Calculated properties

[RPBE + defect scattering theory] titanium monosilicide (TiSi) [Pnma, orthorhombic], interstitial titanium, after kicking one silicon atom out of its site (remark: not checked against measurements; only the initial slope, as a whole at.% may add far less; less reliable, as a host atom has left its site; it's magnetic in only some functionals): Δρ0,avg/c in the dilute limit = 118 μΩ cm per at.%
[r2SCAN + defect scattering theory] TiSi2 [Cmcm], Cl on Si's site, the 4c Si site whose nearest neighbor is Si at 2.51 Å (remark: not checked against measurements): Δρ0,avg/c in the dilute limit = 48.9 μΩ cm per at.%, residual resistivity increase per at.% of defects along [100], dilute limit = 22.8 μΩ cm per at.%, residual resistivity increase per at.% of defects along [010], dilute limit = 105 μΩ cm per at.%, specific residual resistivity along the c axis (dilute limit) = 19.2 μΩ cm per at.%